When TmCuO2 (R-3m) is calculated with r²SCAN+U, the bulk modulus B is 136 GPa.

When WO2(SeO3) (P21/c) is calculated with r²SCAN, the ε∞ is 4.33.

When CaSi2B2O8 (P-3) is calculated with r²SCAN, the bulk modulus B is 131 GPa. Experimentally, CaSi2B2O8 (danburite, Pnma) has a bulk modulus of 113.6 GPa (single crystal, isothermal, K' fixed at 4, single-crystal X-ray diffraction).

We ran r²SCAN on HfMoC2 (R-3m) and found that its ρ_calc is 10.99 g cm⁻³, its cohesive energy Ec is 7.33 eV/atom and its N(EF) is 0.305 per eV per atom.

When TiGeO4 (Cmmm) (temperature: 300) is calculated with Boltzmann equation in r²SCAN, the orientation-averaged phonon thermal conductivity at 300 K from r²SCAN Boltzmann transport calculations is 19.06 W m-1 K-1, the smallest principal value of the lattice thermal conductivity tensor at 300 K calculated with the r²SCAN functional is 12.7 W m-1 K-1, the ratio of maximum to minimum directional lattice thermal conductivity at 300 K from the Boltzmann transport equation with the r2SCAN functional is 2.23, the mean relative phonon linewidth at 300 K (BTE, r2SCAN) is 2.40 % and the fractional contribution of intermode tunnelling to κph at T = 300 K from the phonon Boltzmann equation in r2SCAN is 3.00 %.

When Ti3InO (Pm-3m) is calculated with r²SCAN, the shear elastic modulus is 83 GPa and the E is 207 GPa.

When Sr2H2O (P-3m1) is calculated with HSE, the calculated energy band gap is 3.42 eV.

When Mg4CuAg3Sb4 (I-42m) is calculated with HSE (remark: without scattering by electrons; metallic, and in good metals electrons carry most of the heat; the lattice part leaves out scattering by electrons, so may be too high), the HSE06 lattice thermal conductivity in the a direction at 300 K from the phonon BTE is 2.55 W m-1 K-1, the lattice thermal conductivity κb at 300 K from HSE06 BTE calculations is 2.55 W m-1 K-1, the HSE06 κph(300 K) along the crystallographic c axis from the Peierls–Boltzmann equation is 2.42 W m-1 K-1, the direction-averaged LTC in the isotopically pure limit at 300 K (phonon BTE at the HSE06 level) is 2.52 W m-1 K-1 and the κph at 300 K along the most thermally conductive direction, from the BTE at the HSE06 level is 2.55 W m-1 K-1.